Computed values

Compound; Space group; Case; Theory; Remark; Result
monoclinic FrAgSnCl₂F₄; C2, #5; +1.6% (001) biaxial strain, out-of-plane dimension fixed; r²SCAN+rVV10; -; conduction-band effective mass 0.58 m0
tetragonal K₅AgO₂Se; P4/mmm, #123; +2% [001] uniaxial strain, lateral dimensions fixed; HSE06; -; "calculated direct gap Eg,dir 2.766 eV; hole effective mass (harmonic mean over directions) 2.083 m0; E(ε) − E(0) 1.882 meV/atom; axial stress under uniaxial loading (tensile positive) 1.009 GPa"
rhombohedral Ti₂S₃ (titanium sesquisulfide); R-3, #148; +1.5% axial strain in the [11-20] direction; HSE06; -; "average DOS within approximately ±0.2 eV of the Fermi level 0.351 states/eV per atom; E(ε) − E(0) 1.846 meV/atom; axial stress under uniaxial loading (tensile positive) 2.171 GPa"
rhombohedral KNi₂IO₆; R3, #146; -; vdW-DF2; "not the ground state; doubtful: it includes the strain energy of another functional's geometry"; ΔEf -0.83 eV per atom
2H-WS2; P63/mmc; +3.6% shear strain between [1-100] and [0001]; MACE-MPA-0+D3(BJ) (machine-learned potential); -; "E(ε) − E(0) 1.160 meV/atom; τ_shear 0.588 GPa"
monoclinic C₁₄H₄S₁₂; P2₁, #4; -; HSE06+D3; -; "shortest S nearest-neighbour distance 1.730 Å; largest S–ligand distance in the first coordination shell 1.752 Å"
orthorhombic copper germanate; -; shear strain of +3% between the [001] and [100] directions; HSE06+D3(BJ); -; highest spin moment of any atom 0.756 Bohr magnetons
ScAgSe2; P-3m1; +0.75% biaxial strain in the (10-10) plane; mBEEF; -; conduction-band effective mass 0.58 m0
InGa6Sb7; R3; -; r2SCAN; -; volume per atom 29.7 Å³/atom
ZrIr6Al; P4/mmm; -; HSE06; -; calculated band gap 0.00 eV
tetragonal lutetium pyrogermanate; -; -; OFR2; doubtful; hole effective mass (harmonic mean over directions) 2.338 m0
orthorhombic In₃AlSbP₂As; Ima2, #46; -; HSE06; -; calculated direct gap Eg,dir 0.748 eV
tetragonal MgPd₆Al; P4/mmm, #123; -; PET-OMAD-S (machine-learned potential); -; "elastic stiffness constant C44 79.42 GPa; Poisson's ratio (Voigt–Reuss–Hill average) 0.377; polycrystalline longitudinal sound velocity 4.604 km s⁻¹; S-wave velocity of the polycrystalline material 2.045 km s⁻¹; Debye temperature from elastic wave velocities 281.3 K"
rhombohedral Co₃PtPd; R3m, #160; spin-restricted; r²SCAN+rVV10; -; average DOS within approximately ±0.4 eV of the Fermi level 2.093 states/eV per atom
rhombohedral CuCrTe₂; R-3m, #166; P = 6 GPa; r2SCAN; doubtful: it relaxed to a cell whose proportions differ from the given one's by over 8%; volume per atom 24.6 Å³/atom
monoclinic CaCoS₂O₈; C2/m, #12; -1% axial strain in the [100] direction; r2SCAN; -; volume per atom 12.2 Å³/atom